We ran r2SCAN-D4/SMD//B3LYP-D4 on Si–Si cleavage through H3PO4-assisted water attack on Si(SiH3)3-SiH3 (a molecular model of silicon) in aqueous solution (with 3 extra explicit water molecules and 1 M etchant, via an associative route) (remark: this method missed its lab check) and found that its ΔG‡(25 °C, largest rise from reactants or any earlier minimum) is 164.9 kJ/mol and its log10 of the Eyring rate constant per bond (s⁻¹) at 25 °C and 1 M etchant is -16.1.
We ran r2SCAN-D4/SMD//B3LYP-D4 on the aqueous cleavage of the Si-O bond of Si(OH)3-OSO2OH (a cluster model of SiO2 in sulfuric acid) by OH⁻ with N(CH3)4⁺ (associative route in 1 M pre-associated etchant with 3 extra explicit solvent waters, an alternative to the lowest-lying route located) (remark: this method missed its lab check) and found that its ΔG‡(25 °C, largest rise from reactants or any earlier minimum) is 43.9 kJ/mol.
When Mo-O bond breaking by F⁻(aq) in MoO3 modeled as a MoO2(OH)-OMoO2OH cluster (microsolvated by 2 additional H2O, etchant at 1 M, associative route (new group binds the metal first), not the lowest identified) is calculated with r2SCAN-D4/SMD//B3LYP-D4 (remark: this method missed its lab check; the metal has fewer neighbors than in many solids, so may react far more easily than its film; the metal may hold too few waters; ωB97M-V's barriers on metals are below measured ones; forms with a further bridge, which can be much lower, were left out), the ΔG‡(25 °C, largest rise from reactants or any earlier minimum) is 43.2 kJ/mol.
When the aqueous-phase reaction of HF2⁻ with Si(SiH3)F2-SiH3 (Si cluster model) that breaks the Si-Si bond (etchant at 1 mol/L, no additional explicit waters, associative path) is calculated with ωB97M-V/SMD//B3LYP-D4 (remark: this method missed its lab check; with so few waters the barrier may be far off), the ΔG‡(25 °C, largest rise from reactants or any earlier minimum) is 61.0 kJ/mol, the log10 of the Eyring rate constant per bond (s⁻¹) at 25 °C and 1 M etchant is 2.1 and the Eyring log(k2/M⁻¹ s⁻¹) per bond at 25 °C and infinite dilution is 5.3.